{"compound": "NbRh3Al2", "space_group": "P-3m1", "system": "(11-20) surface", "method": "the study of adsorption in HSE06 (starting from r2SCAN's structures)", "S adsorption energy (HSE06) [eV]": -2.266}
{"compound": "ZrNiZn4(10-11) slab", "space_group": "R3m, #160", "system": "slab: large", "method": "the study of adsorption in HSE06 (starting from r2SCAN's structures)", "S adsorption energy (HSE06) [eV]": -2.04}
{"compound": "Cu2BeSnTe4(110) slab", "space_group": "I-4, #82", "method": "the study of adsorption in HSE06 (starting from r2SCAN+rVV10's structures)", "S adsorption energy (HSE06) [eV]": -0.02}
{"compound": "CaPd3Bi2(201) slab", "space_group": "C2/m, #12", "method": "the study of adsorption in HSE06 (starting from r2SCAN's structures)", "S adsorption energy (HSE06) [eV]": -1.03}
{"compound": "BaCaGe(101) slab", "space_group": "Pnma, #62", "method": "the study of adsorption in HSE06 (starting from r2SCAN+rVV10's structures)", "S adsorption energy (HSE06) [eV]": -2.29}
{"compound": "In4SnS4", "space_group": "Pa-3", "system": "(111) surface", "method": "the study of adsorption in HSE06 (starting from r2SCAN's structures)", "S adsorption energy (HSE06) [eV]": -0.30}
{"compound": "ε1-Cu3Ge(100) slab", "space_group": "Pmmn, #59", "method": "the study of adsorption in HSE06 (starting from r2SCAN's structures)", "S adsorption energy (HSE06) [eV]": -0.423}
{"compound": "Sr2PtAs2(130) slab", "space_group": "Cmc21, #36", "method": "the study of adsorption in HSE06 (starting from r2SCAN's structures)", "S adsorption energy (HSE06) [eV]": -1.18}
{"compound": "MgZr4N5(310) slab", "space_group": "I4/m, #87", "method": "the study of adsorption in HSE06 (starting from r2SCAN's structures)", "S adsorption energy (HSE06) [eV]": -1.52}